DFT results

Calculations on melt-quenched amorphous Ga13Ge7S30Sb50 with r²SCAN+rVV10 (remark: a learned potential made the glass; the alloy has partly unmixed; this method failed its lab check; its conductivities tend to be low) yield an AF thermal conductivity at 100 K of 0.155 W/mK, an AF thermal conductivity at 150 K of 0.166 W/mK, an AF thermal conductivity at 200 K of 0.171 W/mK, an AF thermal conductivity at 250 K of 0.173 W/mK, an AF thermal conductivity at 400 K of 0.177 W/mK and an AF thermal conductivity at 500 K of 0.177 W/mK.
Calculations on melt-quenched amorphous As23Ge12Sb25Se40 with r²SCAN+rVV10 (remark: a learned potential made the glass; this method failed its lab check; its conductivities tend to be low) yield an AF thermal conductivity at 600 K of 0.152 W/mK.